Simulation summary

RPBE//rev-vdW-DF2 predicts that the splitting of SiBr2N(CH3)2* into N(CH3)2* and SiBr2* on the tetragonal WSi2(112) surface with silicon as the outermost layer has an activation barrier relative to the adsorbed reactant of 0.11 eV. rev-vdW-DF2//r2SCAN+rVV10 gives the reaction 1/2 F2(g) → F(surface) on initially bare W(110), after adsorbing 3.5 F per nm² (0.85 nm² cell) (remark: r2SCAN+rVV10 missed its lab check) an average ΔE of reaction over the coverage range from zero to the present coverage of -3.92 eV and an interval-averaged reaction energy (coverage from 1.2/nm² to the current coverage) of -3.94 eV. ωB97M-V/SMD//B3LYP-D4 predicts that the third saddle point along the reaction coordinate for Si–Ge cleavage by HF2⁻ in water (SiGe modeled as a Si(OH)3-GeH3 cluster) (3 further explicit waters, etchant at 1 mol/L, associative path; at this point: H transfer) has a charge of the central Si in Knizia's intrinsic atomic orbital scheme of 1.99 e and an IAO partial charge of the leaving germanium atom of -0.15 e. r2SCAN+rVV10 gives HfF4 adsorbed on α-cristobalite SiO2(101) with 2.4 –OSi(CH3)3 and 2.4 –OH per nm² (not dissociated, surface concentration 0.61E14 cm-2) (remark: distant slab atoms move, so it may depend on the cell's size; one of several forms of this termination) a min. d(Hf–O), adsorbate Hf to surface O of 2.31 angstrom, a shortest O-H···F hydrogen bond length, from surface H to acceptor F of 1.93 angstrom and a maximum adsorption-induced Hf–F bond length change of 0.040 angstrom. B2GP-PLYP-D3(BJ)//ωB97X-D3(BJ) predicts that the gas-phase dissociative electron attachment e⁻ + TiCpH3 → TiCpH2 + H⁻ (remark: not checked against measurements) has a 0 K thermochemical threshold energy of 1.89 eV. r²SCAN predicts that nitrogen substituting for oxygen in amorphous indium gallium zinc oxide (In:Ga:Zn = 2:1:2) (parent site O, CN = 4: Ga (1.82 Å), In (2.17, 2.27, 2.31 Å)) (remark: a learned potential made the glass; not checked against measurements, and a related check on crystals missed; the RPA puts such levels lower in energy; one site in one model) has a transition level ε(+1/-1) measured down from the CBM of 0.99 eV. harmonic transition-state theory on optB88-vdW//rev-vdW-DF2 gives the reaction Ru(Me-amd)2(CO)2* + H* → Ru(Me-amd)(CO)2* + HMe-amd* on Ru(0001) precovered with 10.1 H per nm² (1.59 nm² cell, HMe-amd: N,N'-dimethylacetamidine, Me-amd: N,N'-dimethylacetamidinate) (remark: the same calculation in rev-vdW-DF2 missed its lab check on clean surfaces' barriers; the search may have missed a lower arrangement of the layer; the barrier may be too low, as DFT didn't follow the whole path; DFT didn't follow the whole path; may be too fast, as any rise to the separated fragments isn't counted) a log10 of the forward reaction rate per site in s⁻¹ at unit coverages and 200 °C of 3.7, a log10 of the forward reaction rate per site in s⁻¹ at unit coverages and 300 °C of 5.3 and a log10 of the forward reaction rate per site in s⁻¹ at unit coverages and 400 °C of 6.4. r2SCAN+rVV10 gives wurtzite Al0.75Sc0.25N containing 16.7 at.% gallium relative to total cations ((0001) film, +1% epitaxial strain, one Al28Sc12Ga8N48 SQS supercell) a cell volume normalized per cation site of 23.01 Å3, an axial ratio c/a of 1.534, a mean internal coordinate u of 0.3929 and a mean of the two in-plane normal stresses (positive in tension) of 3.3 GPa. LAK on r2SCAN geometries gives an O atom (bonded to 3 In and 1 Zn; 2.43 Å from the defect) at interstitial H (charge -1; as H on metal; nearest metals In at 1.8 Å, In at 2.0 Å, In at 2.9 Å, In at 2.9 Å and In at 3.0 Å) in amorphous In-Zn oxide (In:Zn = 1:1) (remark: such values missed their lab check; a learned potential made the glass; usually not the lowest form at this charge; the sign means little, as η is near 1) a nuclear quadrupole coupling constant C_Q of ¹⁷O of -1.46 MHz. ωB97M(2) with measured sublimation enthalpies and rev-vdW-DF2's formation energy of the solid predicts that the reaction Ir(acac)3(g) + AlI3(g) + 21/2 H2(g) → IrAl(s) + 15/2 C2H4(g) + 3/2 I2(g) + 6 H2O(g) (acac: acetylacetonate) (remark: the same calculation in ωB97M-V missed its lab check) has a Δ_rH(298 K) of 2.19 eV. r²SCAN gives nitrogen substituting for oxygen in amorphous indium gallium zinc oxide (In:Ga:Zn = 1:1:2) (parent site O, CN = 4: Zn (1.97 Å), In (2.12, 2.17, 2.30 Å)) (remark: a learned potential made the glass; not checked against measurements, and a related check on crystals missed; a single hole may be bound too weakly; one site in one model) a donor ionization energy (+1/0) of 0.82 eV, a transition level ε(0/-1) measured down from the CBM of 0.71 eV, a transition level ε(+1/0) measured from the VBM of 0.53 eV and an acceptor ionization energy (0/-1) of 0.65 eV. r2SCAN+rVV10 predicts that the polar Pca2₁ phase of ZrO2 with 3.12 cat.% Ba and compensating vacancies on 1.56% of O sites (biaxially strained (+2%) (111) film, single Zr31BaO63 SQS, coherent polarization reversal, O-crossing path through Pbcm (cation planes traversed)) has a V/N_cation at the transition state of 34.43 Å3 and a calculated energy band gap (at the transition state) of 3.89 eV. transition-state theory on rev-vdW-DF2//r2SCAN+rVV10 predicts that HfI4 adsorbed on a full inhibitor layer of pyridine (bound by pyridine → C5H4N* + ½ H2; 4.7 per nm²) on bare Cu(111) surface (in-plane cell area 1.48 nm², pressure of the gas 10 Pa) (remark: not checked against measurements; with estimated vibrations) has a log10(equilibrium coverage) of the molecularly adsorbed species at 250 °C, as a fraction of sites and with reactions neglected of -9.4. LAK ΔSCF on r2SCAN geometries gives an O atom (neighbours In at 2.16 Å (which has 5 O), In at 2.17 Å (6 O), In at 2.28 Å (4 O), In at 2.59 Å (5 O); 3.4 Å from the defect) at an O vacancy (charge 0; the missing O was bonded to 2 In and 2 Ga; nearest metals In at 2.1 Å, In at 2.1 Å, Ga at 2.1 Å, Ga at 2.4 Å and In at 3.5 Å) in amorphous In-Ga-Zn-O (In:Ga:Zn = 3:2:1) (remark: not checked against measurements; a learned potential made the glass) an O 1s binding energy relative to the average for oxygen in the defect-free film of -1.25 eV. HSE06 on r2SCAN geometries predicts that an O atom (bonded to 1 In, 1 Ga and 2 Zn; to 1 In and 3 Zn without the defect; 3.86 Å from the defect) at an O vacancy (charge +2; the missing O was bonded to 2 In, 1 Ga and 1 Zn; nearest metals Ga at 2.1 Å, In at 2.4 Å, Zn at 2.6 Å, In at 2.8 Å and Zn at 3.2 Å) in a-InGaZnO4 (remark: such values missed their lab check; a learned potential made the glass; includes a lasting rearrangement of the glass) has a nuclear quadrupole coupling constant C_Q of ¹⁷O of 1.60 MHz. r2SCAN on HSE06 geometries gives a pair made of oxygen in an interstitial position and a phosphorus atom occupying a silicon lattice site in 4H-carborundum (4H polytype, charge 0, spin 1/2, on the hexagonal site of Si, about Cs symmetry, nucleus: C with 4 Si at 1.88 to 1.90 Å, 3.52 Å from the atom with the most spin, mean of 2 alike) (remark: this charge is never the stable one) a net spin within the atom's Voronoi cell of 0.005 electrons. detailed balance with unit sticking on rev-vdW-DF2 gives CH4 adsorbed on N-terminated ε-TaN(10-11) (remark: this method missed its lab check on binding energies) a common logarithm of the desorption rate coefficient k_des in s⁻¹ at 200 °C of 10.2, a common logarithm of the desorption rate coefficient k_des in s⁻¹ at 300 °C of 10.8 and a common logarithm of the desorption rate coefficient k_des in s⁻¹ at 400 °C of 11.2. unimolecular rate theory on PBE0-D3(BJ) predicts that gaseous Al(CH3)F2 (p = 10 Pa, p(N2) = 100 Pa) (remark: the same calculation in ωB97M-V missed its lab check on main-group rates) has a log10 of an upper bound on the total one-step unimolecular decomposition rate in s⁻¹ at 100 °C of -30.4, a log10 of an upper bound on the total one-step unimolecular decomposition rate in s⁻¹ at 200 °C of -20.4, a log10 of an upper bound on the total one-step unimolecular decomposition rate in s⁻¹ at 300 °C of -14.0, a log10 of an upper bound on the total one-step unimolecular decomposition rate in s⁻¹ at 400 °C of -9.6 and a temperature where the upper bound to the summed rate of one-step unimolecular decomposition pathways equals 0.01 s⁻¹ of 725 °C. transition-state theory on optB88-vdW//r2SCAN+rVV10 gives the reaction Hf(MeCp)2Me(OMe) → Hf(MeCp)2(OMe)* + Me* (opening one of the surface's Si-Si bonds; Hf(MeCp)2Me(OMe) = methoxo(methyl)bis(methylcyclopentadienyl)hafnium) on 2×1-reconstructed Si(100) with both atoms of each dimer terminated by one H apiece (in-plane cell area 1.18 nm², pressure of the gas 10 Pa) (remark: r2SCAN+rVV10 missed its lab check on sticking probabilities; from a constrained structure, not a true saddle; the product can fall back, so it assumes a further step that takes 1 s; with estimated vibrations) a log10(r_net / s⁻¹) per site at 150 °C, competing reactions neglected of -8.6, a log10(r_net / s⁻¹) per site at 250 °C, competing reactions neglected of -7.4, a log10(r_net / s⁻¹) per site at 350 °C, competing reactions neglected of -8.2 and a log10(r_net / s⁻¹) per site at 450 °C, competing reactions neglected of -9.1. rev-vdW-DF2 gives cyclo[C(CH2CH3)(O)CCHCHCHCH] adsorbed on Mo(321) (remark: this method missed its lab check) a formation energy (gas-phase references: CH4, H2O, H2) of 5.05 eV. rev-vdW-DF2 gives solid Al2(C7H8NO)2(Me)4 (C7H8NO has SMILES CC([O-])c1ccccn1) (molecular crystal, space group P2/c, Z = 2 in the primitive cell, hypothetical structure based on the Ga analogue) a mean Al–N bond distance of 2.146 angstrom, a mean Al–O bond distance of 1.920 angstrom, a mean Al–C bond distance of 2.004 angstrom, an intermolecular d_min(H···H) of 2.15 angstrom, an intermolecular d_min(C···C) of 3.33 angstrom and a min. intermol. C-H dist. of 2.83 angstrom. r2SCAN+rVV10 predicts that the reaction O-H* + Hf(NMe2)4 → O-Hf(NMe2)3* + HNMe2 (first ligand exchange) on hydroxylated β-Ga2O3(010), with 5.8 terminal OH and 5.8 bridging OH per nm² (1.37 nm² cell) (remark: not checked against measurements; other bonds change too) has an energy change on going from the separated reactants to the separated products of -1.67 eV, an E_rxn with the gaseous product still adsorbed, relative to the separated reactants of -2.63 eV and an energy required to desorb the gaseous product of 0.96 eV. r2SCAN+rVV10 gives the band of the antisymmetric N-H stretch of weakly hydrogen-bonded NH2 bonded to Si (one mode per cell) at the reacting site after the step N-H* + SiMe3Cl → N-SiMe2Cl* + CH4 on β-Si3N4(0001) surface terminated with 6.0 NH2 and 6.0 NH per nm² (slab model with a cell area of 1.5 nm²) (remark: the product may have lower forms) a mean length of the bonds involved in the stretch of 1.012 angstrom, a longitudinal interatomic force constant (Cartesian IFC) of the bond of 41.4 eV/Å² and a hydrogen-bond length from H to Cl or N of 2.34 Å. HSE06 ΔSCF on r2SCAN+rVV10 geometries predicts that a C atom (bonded to 3 F and C; one of 2 alike) of intact adsorbed hexafluoroacetylacetone (enol) on fluorinated m-HfO2(-111) at a coverage of 18.3 F atoms nm⁻² (adsorbed at a surface density of 0.76 × 10¹⁴ per cm²) (remark: its lab check passed, but had no case like this; the surface is metastable, as it has a lower form; a bond of the surface opens) has a C 1s core ionization energy (relative to the vacuum level of the surface with no adsorbate, calibrated using one experimental peak) of 298.98 eV. PBE0-D3(BJ)//ωB97X-D3(BJ) gives the removal of one bromine atom from an isolated SiFClBr molecule to leave SiFCl (remark: not checked against measurements) a 0 K bond dissociation energy of 2.24 eV. r2SCAN+rVV10 gives the reaction HfCl4 → HfCl4* (between the inhibitors) at a full inhibitor layer of (dimethylamino)trimethylsilane (bound by SiMe3(NMe2) → SiC5H14N* + ½ H2; 2.0 per nm²) on bare Co(0001) surface (1.47 nm² periodic slab model) (remark: not checked against measurements; the inhibitors move aside, over an unknown barrier; the top may be a constrained point on the way into the layer) a saddle-point energy relative to the isolated reactants of -0.51 eV and a surface reaction barrier starting from the adsorbed state of 0.12 eV. r2SCAN on r2SCAN+rVV10 geometries gives intact adsorbed aniline on clean TiN(100) surface (adsorbed at a surface density of 0.86 × 10¹⁴ per cm²) a work function (WF) of the surface with the adsorbed species of 2.27 eV. HISS predicts that a copper atom occupying a gallium lattice site in wurtzite gallium mononitride (No. 186) (M_tot = 3 μ_B at q = +1, M_tot = 2 μ_B at q = 0) (remark: such values missed their lab check) has a vertical transition energy for radiative electron capture, initial charge state +1 of 3.15 eV and a vertical hole photoionization energy of the defect in charge state +1 of 0.90 eV. HSE06 on r2SCAN geometries predicts that an extra Sb atom in organosilicate glass (SiCOH) with one methyl group to each Si (charge 0, mean over cells) (remark: not checked against measurements; the glass is a bond-switching model; an electronic state is unsure) has a diffusion barrier for 10 Å of travel starting at the global-minimum site of 2.13 eV. r2SCAN with semicore states predicts that an O atom (bonded to 1 In and 2 Ga at 1.81 to 2.15 Å) in amorphous oxide of In and Ga in the atomic ratio 1:1 (defect-free quenched configuration #4) (remark: such values missed their lab check; a learned potential made the glass) has a nuclear quadrupole coupling constant C_Q of ¹⁷O of 3.93 MHz. PBE0-D3(BJ)//ωB97X-D3(BJ) predicts that the Se(NCO)⁺ + NCO⁻ channel in the electron-impact ion-pair dissociation of gas-phase Se(NCO)2 (remark: not checked against measurements) has a 0 K thermochemical threshold energy of 8.05 eV. r2SCAN+rVV10 gives the reaction O-H* + Hf(OMe)4 → O-Hf(OMe)3* + MeOH (first ligand exchange) on hydroxylated α-Al2O3(0001), with 15.3 bridging OH per nm² (1.37 nm² cell) (remark: this method missed its lab check on barriers) a barrier height referenced to the adsorbed state of 0.35 eV, an energy of the transition state above the separated reactants of -1.70 eV, a barrier for the back reaction of the adsorbed products of 0.63 eV and an overall energy barrier including desorption (largest rise from any state to a later one) of 0.80 eV.